{"compound": "CdSn3O4", "space_group": "Amm2", "system": "freestanding sheet, 2 layers", "method": "PBE+D3(BJ)", "remark": "doubtful", "IP [eV]": 4.88}
{"compound": "TaVO5", "space_group": "P2/m", "method": "HSEsol", "theoretical band gap Eg [eV]": 2.12}
{"compound": "SnGeO4 (100)", "space_group": "P-421m", "system": "4.7 Å film", "method": "PBE", "EA [eV]": 5.74}
{"compound": "Y2InAlO6", "space_group": "R3", "method": "r²SCAN", "ρ [g/cm³]": 5.754, "mean nearest-neighbour distance [Å]": 2.009, "lattice parameter a [Å]": 5.480, "lattice constant c [Å]": 13.83, "mean nearest-neighbour (NN) distance of yttrium for a coordination number of 6 [Å]": 2.309, "mean nearest-neighbour (NN) distance of indium for a coordination number of 6 [Å]": 2.170}
{"compound": "L21 Co2FeAl (110)", "system": "6.0 Å film", "method": "PBE", "remark": "doubtful: it includes the strain energy of another functional's geometry", "surface formation energy [J/m^2]": 2.67}
{"compound": "ZrGe2Si3N8", "space_group": "R-3m", "method": "PBEsol", "harmonic average of the effective mass of holes over crystal directions [m_0]": 0.496, "energy relative to the composition-weighted average of Ge3Si3N8 and Zr3Si3N8 in their R-3m forms [meV/atom]": 86.17}
{"compound": "Cd2HgCl6", "space_group": "C2/m", "method": "LDA", "harmonic average of the effective mass of holes over crystal directions [m_0]": 1.356, "Hill-averaged shear modulus GH [GPa]": 11.25, "Hill-averaged Young's modulus [GPa]": 29.61}
{"compound": "SbBN2", "space_group": "P-3m1", "system": "neutral Sb vacancy, 32-atom cell", "method": "rev-vdW-DF2", "remark": "doubtful: the moment doesn't fit the electron count, so bands are partly filled on this k-mesh", "total spin moment per cell [μ_B]": 1.999, "largest atomic spin magnetic moment [μ_B]": 0.419}
{"compound": "silver manganese phosphate", "space_group": "P-1", "system": "Sn-for-P substitution (site 1 of 2), 1 in 4", "method": "r²SCAN", "total spin moment per cell [μ_B]": 19, "largest atomic spin magnetic moment [μ_B]": 4.563}
{"compound": "GeCrTe3", "space_group": "R-3", "system": "freestanding sheet, 1 layer", "method": "LDA", "largest atomic spin magnetic moment [μ_B]": 3.272}
{"compound": "InGaAlP3 (010)", "space_group": "Imm2", "system": "6.0 Å film", "method": "optB88-vdW", "remark": "doubtful: it includes the strain energy of another functional's geometry", "surface formation energy [J/m^2]": 0.95}
{"compound": "WTa3O8", "space_group": "Cmmm", "method": "PBE", "lattice parameter a [Å]": 7.050, "b lattice parameter [Å]": 7.084, "lattice constant c [Å]": 5.693, "ρ [g/cm³]": 9.983, "mean nearest-neighbour distance [Å]": 2.017, "minimum interatomic distance [Å]": 1.995}
{"compound": "HfSe2", "system": "Br substituting for Se in a sheet, 12.5% Br", "method": "PW91", "theoretical maximum gap around the Fermi energy [eV]": 0.439, "theoretical HOMO-LUMO gap [eV]": 0.000}
{"compound": "BaZrAl4Si2Ge2", "space_group": "P2/m", "method": "PBE", "remark": "doubtful: the k-mesh, or the interpolation on it, may be too coarse", "electronic DOS in a window of about ±0.4 eV centered on the Fermi energy [states/eV per atom]": 0.379}
{"compound": "Cu2Bi2Al2S3Cl8", "space_group": "P63/m", "method": "PBE+D3(BJ)", "electron effective mass [m_0]": 0.51}
{"compound": "Ga2SbP", "space_group": "P-4m2", "method": "PBE", "volume [Å^3/atom]": 25.2}